Calculated properties

When free holes in ordered Mg0.5Zn0.5O (P3m1) is calculated with HSE06 with spin–orbit coupling, the maximum S²σ/τ at 300 K is 17 ×10¹⁰ W/(m K² s), the maximum S²σ/τ at 600 K is 46 ×10¹⁰ W/(m K² s) and the maximum S²σ/τ at 900 K is 68 ×10¹⁰ W/(m K² s).

We ran HSE06 with spin–orbit coupling on electrons in the conduction band of RhSiTe (P21/c) and found that its maximum S²σ/τ at 300 K is 25 ×10¹⁰ W/(m K² s), its maximum S²σ/τ at 600 K is 65 ×10¹⁰ W/(m K² s) and its maximum S²σ/τ at 900 K is 92 ×10¹⁰ W/(m K² s).